Simulation summary

## La5B2O2N4 (space group C2/m), gap: HSE06, wavelength: 248, period: 100, width: 30, height: 150
PBEsol, with independent particles results
film's refractive index n at 248 nm: 2.53
film's extinction coefficient k at 248 nm: 1.15

## La6OsO12 (space group R-3), gap: own, wavelength: 248, period: 100, width: 30, height: 150
r2SCAN, with independent particles results
film's refractive index n at 248 nm: 2.40
film's extinction coefficient k at 248 nm: 0.18